{"formula": "Mg/Zr co-doped zinc-blende AlN (12.5% Mg and 12.5% Zr, as fractions of cation sites)", "case": "σ = 0, single SQS configuration, Al36Mg6Zr6N48", "xc": "HSE06 on r²SCAN+rVV10 geometries", "remark": "not checked against measurements", "valence-band maximum relative to that of the wurtzite phase, aligned at the anions [eV]": 0.37, "shift of the conduction band minimum from its wurtzite-phase value, referenced to the anions [eV]": -0.85}